## S4TiTl2 (Pbca, #61)
r²SCAN+rVV10 results
nearest neighbours (S–S): 2.08 Å
nearest neighbours (Ti–S): 2.35 Å
nearest neighbours (Tl–S): 3.05 Å